We ran r2SCAN+rVV10 on the ligand transfer F* + Hacac → acac* + HF, which hands acac to a top Ca atom (originally bonded to 7 F) on CaF2(111) (1.52 nm² cell) and found that its d(O–Ca) of the new bond in the product is 2.57 Å.